Relaxed structures from a DFT study of pyridine adsorbed on bare GaP(110)

They can include metastable forms and reference structures, such as a clean host or a free molecule. Learned potentials proposed many of the starting structures, and made any amorphous part.

A slab (C5Ga30H5NP30), relaxed in r2SCAN+rVV10 with the first 24 atoms held:
71
Lattice="11.5331 0 0 0 10.8735 0 0 0 29" pbc="T T F"
P 1.923 1.507 5
P 5.767 1.509 5
P 9.61 1.507 5
P 1.922 6.945 5.001
P 5.767 6.945 5
P 9.611 6.945 5.001
Ga 0 0.376 5.609
Ga 3.845 0.375 5.609
Ga 7.688 0.375 5.609
Ga 0 5.812 5.609
Ga 3.845 5.813 5.609
Ga 7.689 5.813 5.609
Ga 1.923 2.694 7.054
Ga 5.767 2.695 7.055
Ga 9.611 2.694 7.054
P 0 4.058 7.123
P 3.844 4.06 7.124
P 7.689 4.06 7.124
Ga 1.922 8.131 7.055
Ga 5.767 8.131 7.055
Ga 9.611 8.131 7.055
P 0 9.496 7.125
P 3.844 9.496 7.125
P 7.689 9.496 7.125
Ga 0.001 0.004 9.043
Ga 3.846 0.011 9.039
Ga 7.692 0.01 9.041
P 1.922 1.387 9.048
P 5.769 1.388 9.048
P 9.614 1.387 9.048
Ga 3.842 5.435 9.048
Ga 7.694 5.434 9.048
P 1.92 6.81 9.041
P 5.768 6.809 9.041
P 9.615 6.81 9.042
Ga 0.001 5.425 9.069
P 3.843 9.487 10.942
P 7.698 9.488 10.945
Ga 1.904 2.707 11.034
Ga 5.769 2.706 11.036
Ga 9.634 2.708 11.035
P 0.003 4.093 11.012
P 3.841 4.063 10.982
P 7.697 4.062 10.982
Ga 1.922 8.114 11.029
Ga 5.77 8.141 11.013
Ga 9.617 8.111 11.033
P 0.002 9.478 10.95
Ga 0.001 0.343 12.467
Ga 3.858 0.35 12.46
Ga 7.682 0.352 12.463
Ga 3.849 5.849 12.468
Ga 7.694 5.844 12.472
Ga 0.008 5.666 12.775
P 1.93 1.465 13.07
P 5.769 1.493 13.087
P 9.609 1.47 13.074
P 1.937 6.972 13.08
P 5.772 6.967 13.079
P 9.607 6.965 13.086
N 0.03 4.533 14.518
H 2.088 4.471 14.545
H 9.506 4.489 14.622
C 1.193 4.161 15.068
C 10.418 4.17 15.111
C 1.254 3.435 16.243
C 10.397 3.445 16.288
H 2.217 3.151 16.642
H 9.448 3.169 16.725
C 0.069 3.075 16.867
H 0.084 2.505 17.788

A slab (C5Ga30H5NP30), relaxed in r2SCAN+rVV10 with the first 24 atoms held:
71
Lattice="11.5331 0 0 0 10.8735 0 0 0 29" pbc="T T F"
P 1.923 1.507 5
P 5.767 1.509 5
P 9.61 1.507 5
P 1.922 6.945 5.001
P 5.767 6.945 5
P 9.611 6.945 5.001
Ga 0 0.376 5.609
Ga 3.845 0.375 5.609
Ga 7.688 0.375 5.609
Ga 0 5.812 5.609
Ga 3.845 5.813 5.609
Ga 7.689 5.813 5.609
Ga 1.923 2.694 7.054
Ga 5.767 2.695 7.055
Ga 9.611 2.694 7.054
P 0 4.058 7.123
P 3.844 4.06 7.124
P 7.689 4.06 7.124
Ga 1.922 8.131 7.055
Ga 5.767 8.131 7.055
Ga 9.611 8.131 7.055
P 0 9.496 7.125
P 3.844 9.496 7.125
P 7.689 9.496 7.125
P 1.921 1.372 9.041
P 5.769 1.373 9.041
P 9.607 1.373 9.042
Ga 3.844 5.447 9.039
Ga 7.689 5.441 9.043
Ga 11.531 5.446 9.039
P 1.921 6.825 9.048
P 5.768 6.823 9.048
P 9.608 6.824 9.049
Ga 3.847 10.872 9.048
Ga 11.528 10.871 9.048
Ga 7.688 10.862 9.07
P 3.847 4.05 10.942
P 11.525 4.051 10.944
Ga 1.919 2.704 11.012
Ga 5.768 2.677 11.029
Ga 9.607 2.674 11.033
P 7.688 4.041 10.95
Ga 1.921 8.143 11.036
Ga 5.786 8.144 11.034
Ga 9.589 8.144 11.035
P 3.849 9.499 10.982
P 7.687 9.53 11.012
P 11.526 9.499 10.982
Ga 3.842 0.412 12.468
Ga 11.53 0.407 12.472
Ga 0.008 5.789 12.463
Ga 3.832 5.787 12.46
Ga 7.689 5.78 12.467
Ga 7.684 0.229 12.775
P 1.919 1.531 13.079
P 5.755 1.535 13.08
P 9.617 1.529 13.085
P 1.921 6.93 13.087
P 5.76 6.902 13.07
P 9.614 6.906 13.074
H 5.607 9.907 14.546
N 7.666 9.97 14.519
H 9.723 9.926 14.622
C 6.503 9.597 15.068
C 8.812 9.607 15.111
C 6.443 8.871 16.243
C 8.833 8.881 16.287
H 5.479 8.585 16.642
H 9.783 8.605 16.724
C 7.628 8.51 16.867
H 7.614 7.94 17.787

A slab (C5Ga30H5NP30), relaxed in r2SCAN+rVV10 with the first 24 atoms held:
71
Lattice="11.5331 0 0 0 10.8735 0 0 0 29" pbc="T T F"
P 1.923 1.507 5
P 5.767 1.509 5
P 9.61 1.507 5
P 1.922 6.945 5.001
P 5.767 6.945 5
P 9.611 6.945 5.001
Ga 0 0.376 5.609
Ga 3.845 0.375 5.609
Ga 7.688 0.375 5.609
Ga 0 5.812 5.609
Ga 3.845 5.813 5.609
Ga 7.689 5.813 5.609
Ga 1.923 2.694 7.054
Ga 5.767 2.695 7.055
Ga 9.611 2.694 7.054
P 0 4.058 7.123
P 3.844 4.06 7.124
P 7.689 4.06 7.124
Ga 1.922 8.131 7.055
Ga 5.767 8.131 7.055
Ga 9.611 8.131 7.055
P 0 9.496 7.125
P 3.844 9.496 7.125
P 7.689 9.496 7.125
Ga 0.002 0.018 9.034
Ga 3.841 0.02 9.034
Ga 7.689 0.012 9.036
P 1.921 1.398 9.048
P 1.921 6.799 9.037
P 5.769 6.8 9.035
P 9.608 6.801 9.037
P 5.769 1.394 9.052
P 9.608 1.394 9.051
Ga 3.847 5.427 9.052
Ga 7.689 5.415 9.087
Ga 11.529 5.426 9.051
P 0.004 9.482 10.922
P 3.837 9.483 10.921
P 7.688 9.467 10.924
Ga 1.921 2.707 11.045
Ga 5.783 2.705 11.049
Ga 9.594 2.705 11.048
P 3.85 4.064 10.994
P 11.526 4.065 10.994
Ga 1.921 8.123 11.008
Ga 5.758 8.122 11.004
Ga 9.617 8.119 11.009
P 7.688 4.094 11.06
Ga 7.688 0.317 12.445
Ga 0.027 0.327 12.452
Ga 3.817 0.327 12.452
Ga 3.848 5.841 12.493
Ga 11.525 5.841 12.496
Ga 7.687 5.721 12.783
P 5.749 1.427 13.062
P 9.627 1.426 13.061
P 1.922 1.482 13.089
P 1.921 6.968 13.083
P 5.744 7.011 13.059
P 9.628 7.008 13.068
H 7.711 2.931 14.088
N 7.664 4.895 14.69
C 7.67 3.586 14.944
H 7.619 6.814 15.45
C 7.621 5.764 15.715
C 7.628 3.083 16.234
H 7.631 2.011 16.382
C 7.578 5.338 17.027
C 7.58 3.972 17.293
H 7.543 6.068 17.824
H 7.544 3.612 18.314
